Calculated properties

hexagonal palladium gallium antimonide (Pd$_{6}$GaSb$_{2}$) (P$\bar{6}$2m) | DFT (r2SCAN) | occupation n_4d per Pd atom 9.4 | barycentre of the filled part of the Pd 4d band referenced to the Fermi energy -3.27 eV | occupation n_4s per Ga atom 1.2 | barycentre of the filled part of the Ga 4s band referenced to the Fermi energy -7.22 eV | occupation n_4p per Ga atom 2.1 | barycentre of the filled part of the Ga 4p band referenced to the Fermi energy -3.92 eV
monoclinic LaYMn$_{2}$Si$_{2}$C (Cm) | DFT (r2SCAN) | occupation n_5d per La atom 2.3 | occupation n_4f per La atom 0.2 | barycentre of the filled part of the La 4f band referenced to the Fermi energy -1.93 eV | occupation n_4d per Y atom 2.0 | occupation n_3d per Mn atom 5.6 | barycentre of the filled part of the Mn 3d band referenced to the Fermi energy -2.74 eV
Y4Ni2Ag5 (P2/m) | DFT (r2SCAN) | occupation n_4d per Y atom 2.2 | barycentre of the filled part of the Y 4d band referenced to the Fermi energy -2.21 eV | occupation n_3d per Ni atom 8.9 | barycentre of the filled part of the Ni 3d band referenced to the Fermi energy -1.95 eV | occupation n_4d per Ag atom 9.8 | barycentre of the filled part of the Ag 4d band referenced to the Fermi energy -5.17 eV
trigonal lanthanum indium iridium oxide (LaInIrO$_{6}$) (P$\bar{3}$1c) | DFT (r2SCAN) | occupation n_5p per In atom 0.6 | centre of gravity of the occupied In 5p states with respect to the top of the valence band -3.72 eV | occupation n_5d per Ir atom 6.0 | centre of gravity of the occupied Ir 5d states with respect to the top of the valence band -4.90 eV | occupation n_2p per O atom 4.8 | centre of gravity of the occupied O 2p states with respect to the top of the valence band -2.75 eV
trigonal LaGeI (P$\bar{3}$m1) | r²SCAN+rVV10 | occupation n_5d per La atom 2.1 | occupation n_4f per La atom 0.2 | barycentre of the filled part of the La 4f band referenced to the Fermi energy -2.08 eV | occupation n_4s per Ge atom 1.3 | barycentre of the filled part of the Ge 4s band referenced to the Fermi energy -8.76 eV | occupation n_4p per Ge atom 2.7
KCuInCl5 (C2/c) | r²SCAN+rVV10 | occupation n_3p per K atom 6.0 | centre of gravity of the occupied K 3p states with respect to the top of the valence band -13.24 eV | occupation n_3d per Cu atom 9.8 | centre of gravity of the occupied Cu 3d states with respect to the top of the valence band -0.50 eV | occupation n_5s per In atom 0.9 | centre of gravity of the occupied In 5s states with respect to the top of the valence band -7.97 eV
Rb4PuO4 (C2/m) | r²SCAN+rVV10 | occupation n_4p per Rb atom 5.9 | barycentre of the filled part of the Rb 4p band referenced to the Fermi energy -12.52 eV | occupation n_6d per Pu atom 1.5 | barycentre of the filled part of the Pu 6d band referenced to the Fermi energy -4.47 eV | occupation n_5f per Pu atom 4.8 | barycentre of the filled part of the Pu 5f band referenced to the Fermi energy -2.45 eV
monoclinic calcium lanthanum yttrium telluride (Ca$_{2}$LaYTe$_{4}$) (P2/m) | r²SCAN+rVV10 | occupation n_5d per La atom 2.3 | occupation n_4f per La atom 0.2 | barycentre of the filled part of the La 4f band referenced to the Fermi energy -2.50 eV | occupation n_4d per Y atom 2.1 | occupation n_5s per Te atom 1.7 | barycentre of the filled part of the Te 5s band referenced to the Fermi energy -12.43 eV
orthorhombic Ca$_{2}$Ni$_{5}$Cu$_{5}$ intermetallic (Pmmm) | DFT (r2SCAN) | occupation n_3d per Ni atom 9.0 | barycentre of the filled part of the Ni 3d band referenced to the Fermi energy -1.49 eV | occupation n_3d per Cu atom 9.8 | barycentre of the filled part of the Cu 3d band referenced to the Fermi energy -3.06 eV
triclinic ZnIn$_{2}$TeSe$_{3}$ (P1) | r²SCAN+rVV10 | occupation n_3d per Zn atom 10 | centre of gravity of the occupied Zn 3d states with respect to the top of the valence band -6.65 eV | occupation n_5s per In atom 1.0 | centre of gravity of the occupied In 5s states with respect to the top of the valence band -6.04 eV | occupation n_5p per In atom 1.6 | occupation n_5s per Te atom 1.8
tetragonal magnesium palladium antimonide (MgPd$_{15}$Sb$_{4}$) (P4/mmm) | DFT (r2SCAN) | occupation n_4d per Pd atom 9.4 | barycentre of the filled part of the Pd 4d band referenced to the Fermi energy -3.04 eV | occupation n_5s per Sb atom 1.6 | barycentre of the filled part of the Sb 5s band referenced to the Fermi energy -10.09 eV | occupation n_5p per Sb atom 3.0 | barycentre of the filled part of the Sb 5p band referenced to the Fermi energy -5.08 eV
tetragonal strontium tin arsenide (SrSnAs) (P4/nmm) | r²SCAN+rVV10 | occupation n_5s per Sn atom 1.6 | barycentre of the filled part of the Sn 5s band referenced to the Fermi energy -7.16 eV | occupation n_5p per Sn atom 2.5 | occupation n_4s per As atom 1.7 | barycentre of the filled part of the As 4s band referenced to the Fermi energy -10.30 eV | occupation n_4p per As atom 4.4
tetragonal barium rhodium iridium germanide (Ba$_{2}$RhIrGe$_{2}$) (P$\bar{4}$m2) | r²SCAN+rVV10 | occupation n_5p per Ba atom 6.0 | barycentre of the filled part of the Ba 5p band referenced to the Fermi energy -14.13 eV | occupation n_4d per Rh atom 8.4 | barycentre of the filled part of the Rh 4d band referenced to the Fermi energy -2.86 eV | occupation n_5d per Ir atom 8.2 | barycentre of the filled part of the Ir 5d band referenced to the Fermi energy -3.08 eV
CsZnUTe3 (Cmcm) | r²SCAN+rVV10 | occupation n_5p per Cs atom 6.0 | centre of gravity of the occupied Cs 5p states with respect to the top of the valence band -9.73 eV | occupation n_3d per Zn atom 10 | centre of gravity of the occupied Zn 3d states with respect to the top of the valence band -8.18 eV | occupation n_6d per U atom 2.1 | occupation n_5f per U atom 3.3
Ru2PrB2 (No. 70) | DFT (r2SCAN) | occupation n_5d per Pr atom 1.9 | barycentre of the filled part of the Pr 5d band referenced to the Fermi energy -2.55 eV | occupation n_4d per Ru atom 7.2 | barycentre of the filled part of the Ru 4d band referenced to the Fermi energy -2.56 eV | occupation n_2p per B atom 2.3 | barycentre of the filled part of the B 2p band referenced to the Fermi energy -3.14 eV
orthorhombic ScMn$_{2}$GeC (Cmcm) | DFT (r2SCAN) | occupation n_3d per Sc atom 1.8 | barycentre of the filled part of the Sc 3d band referenced to the Fermi energy -2.39 eV | occupation n_3d per Mn atom 5.8 | barycentre of the filled part of the Mn 3d band referenced to the Fermi energy -2.38 eV | occupation n_4s per Ge atom 1.5 | barycentre of the filled part of the Ge 4s band referenced to the Fermi energy -9.33 eV
triclinic Mn$_{2}$Ti$_{3}$V(PO$_{4}$)$_{6}$ (P1) | r²SCAN+U | occupation n_3p per P atom 1.0 | centre of gravity of the occupied P 3p states with respect to the top of the valence band -7.67 eV | occupation n_2p per O atom 5.0 | centre of gravity of the occupied O 2p states with respect to the top of the valence band -5.44 eV
CsSmS2 (P63/mmc) | r²SCAN+rVV10 | occupation n_5p per Cs atom 6.0 | centre of gravity of the occupied Cs 5p states with respect to the top of the valence band -7.79 eV | occupation n_5d per Sm atom 1.8 | occupation n_3p per S atom 4.9 | centre of gravity of the occupied S 3p states with respect to the top of the valence band -1.22 eV
tetragonal palladium bismuth selenide (Pd$_{6}$BiSe$_{2}$) (I4mm) | DFT (r2SCAN) | occupation n_4d per Pd atom 9.3 | barycentre of the filled part of the Pd 4d band referenced to the Fermi energy -2.93 eV | occupation n_6s per Bi atom 1.7 | barycentre of the filled part of the Bi 6s band referenced to the Fermi energy -11.44 eV | occupation n_6p per Bi atom 3.0 | barycentre of the filled part of the Bi 6p band referenced to the Fermi energy -4.54 eV
tetragonal yttrium cobalt nickel silicide (Y$_{2}$CoNi$_{3}$Si$_{4}$) (P$\bar{4}$m2) | DFT (r2SCAN) | occupation n_4d per Y atom 2.3 | barycentre of the filled part of the Y 4d band referenced to the Fermi energy -2.94 eV | occupation n_3d per Co atom 7.9 | barycentre of the filled part of the Co 3d band referenced to the Fermi energy -2.12 eV | occupation n_3d per Ni atom 8.9 | barycentre of the filled part of the Ni 3d band referenced to the Fermi energy -2.52 eV
orthorhombic La$_{3}$RhAg intermetallic (Cmcm) | DFT (r2SCAN) | occupation n_4d per Ag atom 9.7 | barycentre of the filled part of the Ag 4d band referenced to the Fermi energy -5.00 eV
monoclinic barium aluminum silicide (Ba$_{3}$Al$_{2}$Si$_{4}$) (C2/m) | DFT (r2SCAN) | occupation n_5p per Ba atom 5.9 | barycentre of the filled part of the Ba 5p band referenced to the Fermi energy -13.85 eV | occupation n_3p per Al atom 2.2 | barycentre of the filled part of the Al 3p band referenced to the Fermi energy -3.95 eV | occupation n_3p per Si atom 3.5 | barycentre of the filled part of the Si 3p band referenced to the Fermi energy -2.42 eV
triclinic La$_{6}$CoPtIn$_{2}$ intermetallic (P$\bar{1}$) | DFT (r2SCAN) | occupation n_5d per Pt atom 8.8 | barycentre of the filled part of the Pt 5d band referenced to the Fermi energy -4.21 eV | occupation n_5s per In atom 1.3 | barycentre of the filled part of the In 5s band referenced to the Fermi energy -4.99 eV | occupation n_5p per In atom 2.4 | barycentre of the filled part of the In 5p band referenced to the Fermi energy -0.91 eV
trigonal barium ruthenium vanadium oxide (BaRuVO$_{6}$) (P312) | DFT (r2SCAN) | occupation n_2p per O atom 4.9 | centre of gravity of the occupied O 2p states with respect to the top of the valence band -3.12 eV
orthorhombic Sr$_{3}$ZnIn intermetallic (Cmcm) | DFT (r2SCAN) | occupation n_3d per Zn atom 10 | barycentre of the filled part of the Zn 3d band referenced to the Fermi energy -7.19 eV | occupation n_5s per In atom 1.7 | barycentre of the filled part of the In 5s band referenced to the Fermi energy -5.09 eV | occupation n_5p per In atom 3.5 | barycentre of the filled part of the In 5p band referenced to the Fermi energy -0.94 eV
tetragonal RuRh$_{2}$Zn intermetallic (P4/mmm) | DFT (r2SCAN) | occupation n_4d per Ru atom 7.1 | barycentre of the filled part of the Ru 4d band referenced to the Fermi energy -3.24 eV | occupation n_4d per Rh atom 8.3 | barycentre of the filled part of the Rh 4d band referenced to the Fermi energy -2.91 eV | occupation n_3d per Zn atom 10 | barycentre of the filled part of the Zn 3d band referenced to the Fermi energy -7.30 eV
AgInSn3 (C2/m) | DFT (r2SCAN) | occupation n_5s per Sn atom 1.6 | barycentre of the filled part of the Sn 5s band referenced to the Fermi energy -6.71 eV | occupation n_5p per Sn atom 2.4 | barycentre of the filled part of the Sn 5p band referenced to the Fermi energy -3.22 eV
Zr6CrSn2 (P-62m) | DFT (r2SCAN) | occupation n_4d per Zr atom 3.1 | barycentre of the filled part of the Zr 4d band referenced to the Fermi energy -1.49 eV | occupation n_3d per Cr atom 5.0 | barycentre of the filled part of the Cr 3d band referenced to the Fermi energy -2.08 eV | occupation n_5s per Sn atom 1.3 | barycentre of the filled part of the Sn 5s band referenced to the Fermi energy -7.85 eV
MgPd6As (P4/mmm) | DFT (r2SCAN) | occupation n_4d per Pd atom 9.3 | barycentre of the filled part of the Pd 4d band referenced to the Fermi energy -2.67 eV | occupation n_4s per As atom 1.8 | barycentre of the filled part of the As 4s band referenced to the Fermi energy -11.11 eV | occupation n_4p per As atom 3.2 | barycentre of the filled part of the As 4p band referenced to the Fermi energy -4.93 eV
orthorhombic yttrium ruthenium antimonide (YRuSb) (Pnma) | DFT (r2SCAN) | occupation n_4d per Y atom 2.2 | barycentre of the filled part of the Y 4d band referenced to the Fermi energy -2.43 eV | occupation n_4d per Ru atom 7.6 | barycentre of the filled part of the Ru 4d band referenced to the Fermi energy -2.11 eV | occupation n_5s per Sb atom 1.4 | barycentre of the filled part of the Sb 5s band referenced to the Fermi energy -10.32 eV
orthorhombic MgAuZn$_{4}$ intermetallic (Cmcm) | DFT (r2SCAN) | occupation n_5d per Au atom 9.8 | barycentre of the filled part of the Au 5d band referenced to the Fermi energy -5.39 eV | occupation n_3d per Zn atom 10 | barycentre of the filled part of the Zn 3d band referenced to the Fermi energy -7.66 eV
monoclinic lanthanum silver carbide (LaAgC) (C2/m) | DFT (r2SCAN) | occupation n_2p per C atom 3.0 | barycentre of the filled part of the C 2p band referenced to the Fermi energy -4.26 eV